Calculations on the orthorhombic perovskite YInO3 (001) surface (10.9 Å film) with PBEsol (remark: doubtful: the cell isn't fully relaxed) yield an E_vac − E_CBM of 3.71 eV.
Calculations on the SnGe2SeTe2 (010) surface [Cm] (8.4 Å film) with optB86b-vdW yield an E_vac − E_CBM of 4.32 eV.
Calculations on the (110) surface of Ag2MnCr2S6 [C2/m] (10.1 Å film) with HSE06 yield an E_vac − E_CBM of 4.79 eV.
Calculations on the K2NaRhF6 (110) surface [Fm-3m] (11.8 Å film) with r²SCAN yield an E_vac − E_CBM of 3.32 eV.
With N12-SX, we obtain for the ordered In0.25Al0.75P0.5As0.5 (010) surface [Cm] (10.0 Å film) an E_vac − E_CBM of 4.18 eV.
With HSE06, we obtain for molybdenum on the tungsten site (Mo_W) (next to 2 Se and 4 Te) in a sheet of ordered WSe0.5Te1.5 (1 in 12) (remark: doubtful) an E_vac − E_CBM of 3.70 eV.
With r²SCAN, we obtain for the (11-20) surface of LaYGeSe [R3m] (8.4 Å film) an E_vac − E_CBM of 3.41 eV.
Calculations on the Cd3S2Te (11-20) surface [P3m1] (6.4 Å film) with HSE06 yield an E_vac − E_CBM of 3.70 eV.
With HSEsol+SOC, we obtain for the GeTe2 (110) surface [I-42d] (16.4 Å film) an E_vac − E_CBM of 4.79 eV.
With MS0, we obtain for a freestanding sheet of YHBrI [P-3m1] (1 layer) (remark: doubtful) an E_vac − E_CBM of 2.42 eV.
Calculations on the β-NaFeO2-type LiInS2 (100) surface (10.3 Å film) with optB88-vdW yield an E_vac − E_CBM of 4.43 eV.
With HSE06, we obtain for a neutral nitrogen vacancy (V_N) in a sheet of PdN2O6 (36-atom cell) (remark: doubtful) an E_vac − E_CBM of 5.35 eV.
With PBEsol, we obtain for the Rb2MgCl2Br2 (100) surface [I4/mmm] (5.0 Å film) an E_vac − E_CBM of 1.89 eV.
With r²SCAN, we obtain for the Sr2GaSbP (010) surface [P21/m] (4.4 Å film) an E_vac − E_CBM of 3.36 eV.
Calculations on a freestanding sheet of BeTlSbCl6 [P3] (1 layer) with HSE06 (remark: doubtful) yield an E_vac − E_CBM of 1.46 eV.
Calculations on the YGaF6 (001) surface [Fm-3m] (12.2 Å film) with r²SCAN yield an E_vac − E_CBM of 2.89 eV.
Calculations on the (010) surface of KGeF2Cl [P21/m] (8.8 Å film) with r²SCAN yield an E_vac − E_CBM of 2.18 eV.
With BEEF-vdW, we obtain for the BaAgSF (100) surface [P4/nmm] (12.6 Å film) an E_vac − E_CBM of 2.85 eV.
With MGGAC, we obtain for a freestanding sheet of PbI2 [P3m1] (3 layers) an E_vac − E_CBM of 3.51 eV.
With SG4, we obtain for the Rb2K2CdP2 (11-20) surface [R-3m] (11.6 Å film) an E_vac − E_CBM of 1.89 eV.
Calculations on the Cs2MgCl4 (001) surface [I4/mmm] (8.4 Å film) with TPSS yield an E_vac − E_CBM of 0.81 eV.
Calculations on the AuSnSbTe3 (010) surface [P21/m] (8.6 Å film) with PBEsol yield an E_vac − E_CBM of 4.13 eV.
With LDA, we obtain for the YNbIr2Sb2 (010) surface [Pmn21] (9.0 Å film) an E_vac − E_CBM of 3.27 eV.
Calculations on the Fr2RbSb (0001) surface [P63/mmc] (18.0 Å film) with HSE06 yield an E_vac − E_CBM of 1.61 eV.
With PBEsol, we obtain for the (110) surface of CaPtP [Pmc21] (3.8 Å film) an E_vac − E_CBM of 2.14 eV.
With HISS, we obtain for the Ag2GeTe3 (110) surface [Cmc21] (19.8 Å film) an E_vac − E_CBM of 4.40 eV.
Calculations on the PbSe2 (100) surface [I4/mcm] (12.8 Å film) with PBEsol yield an E_vac − E_CBM of 4.62 eV.
With r2SCAN+D3(BJ), we obtain for a freestanding sheet of Sb6STe8 (remark: doubtful) an E_vac − E_CBM of 4.44 eV.
With PBEsol, we obtain for the ordered MgSe0.5Te0.5 (110) surface [I-42d] (4.4 Å film) an E_vac − E_CBM of 3.22 eV.
Calculations on the KCdBiCl6 (11-20) surface [P312] (3.5 Å film) with PBEsol yield an E_vac − E_CBM of 4.09 eV.
Calculations on the MgPb2S3 (11-20) surface [P-3m1] (12.0 Å film) with MS1 (remark: doubtful: the cells may differ in a second way, such as a distortion that only some of them made, so their differences needn't come from the stated change) yield an E_vac − E_CBM of 3.18 eV.
With HSE06+D3, we obtain for a freestanding sheet of Hf2SnSe5Te [Cm] (1 layer) (remark: doubtful) an E_vac − E_CBM of 5.31 eV.